DFT results

| Crystal | Space group | Method | Intraband plasma frequency [eV] | RMS Fermi velocity [×10⁵ m/s] | Interconnect figure of merit ρλ [×10⁻¹⁶ Ω m²] | ω_p,min [eV] | Drude plasma energy (maximum over directions) [eV] | Product of bulk resistivity and mean free path (ρ_0λ) along the optimal axis [×10⁻¹⁶ Ω m²] |
|---|---|---|---|---|---|---|---|---|
| Sr2Al7Ge | P4mm | r²SCAN | 4.58 | 7.59 | 19.4 | 2.12 | 5.40 | 14.4 |